Computed values

Q: What does HSEsol+SOC give for normal spinel zinc orthostannate (Fd-3m) (using the Zn2PbO4 cell parameters)?
A: The theoretical direct gap E_g,dir is 2.199 eV.

Q: What does HSE give for K2CdSnS4 (I-42m) ((110) plane strained biaxially by +1%)?
A: The theoretical direct gap E_g,dir is 3.146 eV.